DFT results

[rev-vdW-DF2//r2SCAN+rVV10] fluorinated monoclinic ZrO2(-111), with 18.0 F per nm², etch step *ZrF5 + HF(g) → *ZrF5-F + H (on 1 O) (HF splitting its H-F bond), simulation box with 1.33 nm² in-plane area (remark: not checked against measurements; a surface atom is also pulled from its site; the surface is metastable, as it has a lower form): reaction energy from separated reactants to product = 0.51 eV
[ωB97X-D3(BJ)] gas-phase reaction HfCpCl3 + Si(NH2)(OSiH3)3 → Hf(NHSi(OSiH3)3)Cl3 + CpH, second reactant: a molecular model of an amino group on oxide; surface modeled: silicon oxynitride: R_Hf–C (reacting bond in reactant 1) = 2.47 angstrom, BO_Mayer(Hf–C) of the reacting bond in reactant 1 = 1.82, Hirshfeld charge of Hf in the first reactant = 0.56 e, second reactant's reacting H–N bond length = 1.01 angstrom, Mayer bond index for the H-N bond that reacts in the second reactant = 0.93
[optB88-vdW//r2SCAN+rVV10] clean Pt(111) surface, reaction C2H5O* → C2H4O + H* at a full inhibitor layer of ethanol (bound by EtOH → C2H5O* + ½ H2; 4.2 per nm²), 1.67 nm² of surface per supercell (remark: r2SCAN+rVV10 missed its lab check on layers' densities and losses; other bonds change too): barrier height = 0.93 eV, E_rxn, adsorbed final state = 0.79 eV, reaction energy ΔE, products fully separated = 1.61 eV, product desorption energy = 0.82 eV
[optB88-vdW//rev-vdW-DF2] the reaction HF* → F* + H* on Si-terminated NiSi2(111) (remark: not checked against measurements): surface reaction energy ΔE, each adsorbate in its own cell = -1.70 eV
[DFT (LDA)] Pca2₁ ZrO2 with In on 12.5% and Ta on 12.5% of the cation sites, fully relaxed, one Zr24In4Ta4O64 SQS, uniform switching through the tetragonal P4_2/nmc structure (remark: the same calculation in r2SCAN+rVV10 missed its lab check; real films switch at far lower fields): forward intrinsic coercive field (maximum-slope estimate from the switching path) = 9.4 MV/cm, backward intrinsic coercive field (maximum-slope estimate from the switching path) = 13.2 MV/cm
[r2SCAN-D4//ωB97X-D3(BJ)] gas-phase ion-pair dissociation e⁻ + C2H3F → C2H3⁺ + F⁻ + e⁻, parent molecule: fluoroethylene (remark: not checked against measurements): thermochemical threshold at 0 K = 10.65 eV
[ωB97M-V//ωB97X-D3(BJ)] gaseous Si(nPr)(OMe)2, name: dimethoxo(propyl)silicon: cation relaxation energy (E_relaxed − E_neutral geometry) = -1.43 eV, energy change of the anion on relaxation from the neutral geometry = -0.77 eV
[scalar-relativistic LDA] pair of neutral Mn and Sr atoms in vacuum, lowest state found, E(AB) − E(A) − E(B) (remark: not checked against measurements): interatomic potential at 2 Å = 0.492 eV, interatomic potential at 2.2 Å = 0.075 eV, interatomic potential at 2.4 Å = -0.011 eV, interatomic potential at 2.6 Å = -0.182 eV, interatomic potential at 2.8 Å = -0.350 eV, interatomic potential at 3 Å = -0.366 eV